First-principles data

According to PET-OMat-S (machine-learned potential), AgNi₈In₃ (No. 160) has a frequency of the lowest Γ-point optical mode (negative values denote imaginary frequencies) of 62.08 cm⁻¹. At the r2SCAN meta-GGA level, KCl₂ (No. 225) shows a DOS within ~0.2 eV of E_F of 2.385 states/eV per atom and an average Fermi velocity of 1.762 10⁵ m/s. At the r2SCAN meta-GGA level, Mg₂Hf₂Pt₄SbAs₃ (No. 5) (under biaxial strain of -1.6% in the (001) plane) shows a distance from magnesium to the furthest atom in its first coordination sphere of 3.101 angstrom and a lattice strain perpendicular to the (001) planes of 1.536 %. At the DFT (PBEsol) level, YLu₂TaO₇ (No. 63) shows an average volume per atom of 12.6 Å3/atom. At the r2SCAN meta-GGA level, Mo₂RuCo (No. 123) shows a single-crystal elastic constant C13 of 218.5 GPa, a single-crystal elastic constant C33 of 431.5 GPa, a single-crystal elastic constant C44 of 161.4 GPa, a Poisson's ratio ν_H in the Hill approximation of 0.314, a longitudinal sound velocity v_l (polycrystalline) of 6.473 km s⁻¹ and a transverse acoustic velocity v_T in polycrystalline form of 3.370 km s⁻¹. At the HSE06+D3(BJ) level, C₄H₉As₇ (No. 11) (remark: doubtful) shows a calculated energy gap of 0.44 eV. At the PET-OMAD-S (machine-learned potential) level, In8N3As4P (P3m1) shows a frequency of the lowest Γ-point optical mode (negative values denote imaginary frequencies) of 13.35 cm⁻¹. At the r2SCAN meta-GGA level, Ga₂O₆BrCl (No. 160) shows a calculated minimum direct band gap of 3.391 eV.